Calculations on a (11-20) surface slab of AuCd (~8 Å thick, outermost Cd replaced by In) with PBE yield a WF of 4.24 eV.

With rev-vdW-DF2, we obtain for WTiSe2Te2 (P-6m2) a lattice parameter a of 3.453 Å and a lattice constant c of 13.68 Å.

With PBEsol, we obtain for TiNbC2(11-20) (R-3m, no. 166) (4.6 Å thin film) a near-Fermi-level density of states (DOS, window half-width ≈ 0.2 eV) of 0.532 states/eV per atom.

With PBEsol, we obtain for RbLiS(100) (P4/nmm, no. 129) (8.7 Å thin film) an avg. NN distance r_NN of 2.665 Å, a slab thickness d between the centres of the outermost atoms of 6.912 Å and a smallest interatomic separation of 2.390 Å.

Calculations on InGa3Se4 (P2_1/m, no. 11) with r2SCAN+D4 yield a ΔE_f of -0.66 eV atom⁻¹.

With PBEsol, we obtain for a neutral Ni vacancy defect (Vac_Ni) in CoNi2Si6 (Immm, no. 71) (supercell size: 36 atoms) a near-Fermi-level density of states (DOS, window half-width ≈ 0.4 eV) of 0.214 states/eV per atom.

With SevenNet-l3i5+D3(BJ) (machine-learned potential), we obtain for a neutral Sb vacancy defect (Vac_Sb) (next to 2 Se and 4 Te) in Sb4Se3Te3 (P-1, no. 2) (relative to the pure elements, supercell of 30 atoms) an E_form of 0.95 eV.

Calculations on Al4P3As (R3m, no. 160) with HSE06 yield a calculated direct gap E_g,dir of 3.042 eV.

Calculations on a sheet of HfZrS4 (C2/m) (1 layer) with HSE06@PBE yield a calculated band-gap energy of 2.05 eV.

With r2SCAN+rVV10, we obtain for SnGe2Sb6S3Te9 (Cm, no. 8) a lattice parameter a of 7.238 Å, a length of lattice vector b of 12.54 Å and a lattice constant c of 14.00 Å.

With PBEsol, we obtain for a neutral Li vacancy (site 2 of 2) in Li2TaNbO6 (R3) (40-atom cell, from the pure elements) an E_form of 5.16 eV.

Calculations on a sheet of MoSeTe (R3m) (2 layers) with LDA yield a CBM effective mass of 0.60 m0.

Calculations on N substituting for O (site 1 of 4) in MgZn3O4 (Cm) (under -2.4% of biaxial strain in the (11-20) plane, 1 in 16) with r2SCAN+D3(BJ)-ATM yield a total spin magnetic moment of the cell of 1 μB and a highest spin moment of any atom of 0.540 μB.

Calculations on Cu2O(111) (Pn-3m, no. 224) (12.5 Å thin film) with vdW-DF-cx (remark: doubtful: it includes the strain energy of another functional's geometry) yield a surface formation energy of 1.08 J/m2.

Calculations on the (001) surface of LiAlO2 (P41212) (4.7 Å film) with LDA yield a CBM depth below vacuum of 2.92 eV.

With r2SCAN, we obtain for an ultrathin sheet of Mo4S6TeSe (remark: doubtful) a CBM depth below vacuum of 4.43 eV.

With PBE, we obtain for Fe2Co (Fmmm, no. 69) a near-Fermi-level density of states (DOS, window half-width ≈ 0.2 eV) of 0.600 states/eV per atom, a Fermi velocity averaged over the Fermi surface of 4.249 10⁵ m/s, a DOS spin polarization near E_F of -31.03 % and a highest spin moment of any atom of 2.544 μB.

With PBE, we obtain for IrO2(001) (P4_2/mnm, no. 136) (4.8 Å thin film) a surface formation energy of 2.52 J/m2.

With r2SCAN, we obtain for Cd6Te3SSe2 (Cm, no. 8) a CBM effective mass of 0.10 m0.

Calculations on TiGeSi(001) (C2/c, no. 15) (10.8 Å thin film) with PBEsol yield a surface formation energy of 1.91 J/m2.

With r2SCAN+rVV10, we obtain for an ultrathin sheet of In2TeSe (R3m, no. 160) (layer count 2) an IP of 5.44 eV.

Calculations on HfNbCN(110) (P4/mmm, no. 123) (9.0 Å thin film) with PBE yield an avg. NN distance r_NN of 2.163 Å, a slab thickness d between the centres of the outermost atoms of 6.962 Å and a smallest interatomic separation of 2.045 Å.

Calculations on In3GaPSb3 (Amm2, no. 38) with MACE-MPA-0 (machine-learned potential) yield a longitudinal wave velocity of the polycrystalline aggregate of 3.656 km/s, a speed of sound (shear waves, polycrystal) of 1.912 km/s and a Θ_D (elastic) of 200.0 K.

With PBEsol, we obtain for YNbO4(001) (P2/c, no. 13) (10.5 Å thin film) an IP of 7.22 eV.

Calculations on InSb-I(110) (13.7 Å thin film) with HSE06 yield an IP of 4.88 eV. When it is measured, the ionisation energy is 4.77 eV (single crystal, (110) face, photoelectric threshold).

Calculations on a neutral Ba vacancy (site 1 of 2) in Ba3ZrTi2O9 (Amm2) (30-atom cell, from the pure elements) with LDA (remark: doubtful: it includes the strain energy of another functional's geometry) yield an E_form of 10.13 eV.

With LDA, we obtain for GaVC2(11-20) (R3m, no. 160) (9.8 Å thin film) a CBM depth below vacuum of 4.18 eV.

Calculations on a neutral Ta antisite on the Nb site (Ta_Nb) in TiTaNbC3 (P3m1, no. 156) (supercell size: 24 atoms) with PBE yield a near-Fermi-level density of states (DOS, window half-width ≈ 0.4 eV) of 0.327 states/eV per atom.

Calculations on an ultrathin sheet of In2SeS (P6_3mc, no. 186) (1 ML) with PBE+D3(BJ) (remark: doubtful) yield an IP of 6.09 eV.

Calculations on hcp Sc(10-10) (11.5 Å thin film) with PBEsol yield a near-Fermi-level density of states (DOS, window half-width ≈ 0.2 eV) of 2.004 states/eV per atom.

With PBE, we obtain for hexagonal WC(11-20) (P-6m2, no. 187) (10.2 Å thin film) an avg. NN distance r_NN of 2.149 Å, a slab thickness d between the centres of the outermost atoms of 8.565 Å and a smallest interatomic separation of 2.045 Å.

With MACE-MPA-0 (machine-learned potential), we obtain for an As-on-Ge substitution (As_Ge) (next to 3 Co and 6 Mo) in MoCoGe (P31m, no. 157) (1 out of 9) an energy of substitution of -0.19 eV.